Calculated properties

Compound; System; Theory; E_ZPE [eV]
gaseous PbF3; name: lead trifluoride; ωB97X-D3(BJ); 0.121
gaseous SiMe2(nBu)⁻; singlet, anion of: butyldimethylsilicon; ωB97X-D3(BJ); 5.300